Simulation summary

Formula, Case, Theory, Remark, Energy of the solute at its most stable segregation site minus that on a substitutional site in bulk WSi2 [eV]
Mo substituting for Si at the coincidence interface of tetragonal WSi2(110) with Ti-terminated TiN(111), "one solute atom per 0.71 nm², with TiN strained 1.2% and 0.4% to fit a 4:9 surface-cell match at 0.2° rotation", r2SCAN, "not checked against measurements; an idealized interface, with no sites tried inside the TiN", -2.44